RPBE on rescaled r²SCAN geometries gives cleavage through a sheet of Ru on Ir sites in the (111) plane of Ir in Fm-3m (3.91 Ru per nm² or 1 per 4 primitive cells of the plane, neutral cell, cut between atomic planes 2.22 Å apart) (remark: the same calculation in r2SCAN missed its lab check; may be of another magnetic state) a segregation energy per Ru atom from the bulk to the relaxed fracture surface (negative for an embrittler) of 0.25 eV and a relative change in relaxed W_sep vs. the pure crystal of 3.7 %.